[r²SCAN] Cr3Rh5 (Amm2): volume per atom = 14 Å³ per atom
[r²SCAN] Ni₆SnSi (P4/mmm) (remark: the magnetic order is undecided): magnetization M = 0.0 μB per atom
[r²SCAN+rVV10] BaLa₂Te₃ (P3̄m1): elongation of the equilibrium crystal habit = 1.01, degree of flatness of the equilibrium particle shape = 1, average surface energy γ_avg of the Wulff particle = 0.52 J/m2, 5 nm particle formation energy = -1.741 eV/atom
[r²SCAN+U+rVV10] (120) Na₄Ni₅O₁₀ surface (P1̄): surface energy = 0.9 J/m2
[r²SCAN] MgFe₂Se₄ (P1̄): highest magnetic moment on any atom = 3.49 μ_B, μ_0M_s = 0.00 T, ferromagnetic stabilization energy relative to the lowest competing magnetic order = -121.1 meV per magnetic atom
[r²SCAN+rVV10] (221) Y₂Cu₂Ag surface (P4/mbm): work function φ = 3.2 eV
[r²SCAN+rVV10] La₃PtCl₃ (I4₁32): formation enthalpy = -2.0 eV/atom
[r²SCAN] Ca4FeZr4Ge7O28 (P1): density = 4.30 g cm⁻³, formation energy ΔEcp relative to the most competing phases = 35 meV/atom, cohesive energy (E_coh) = 5.86 eV/atom